First-principles data

r²SCAN predicts that Fe3VSe4 [P-4, No. 81] (300 K) has a κph ∥ a of 5.7 W/(m·K), a κL along b of 5.7 W/(m·K) and a κL,c of 6.0 W/(m·K).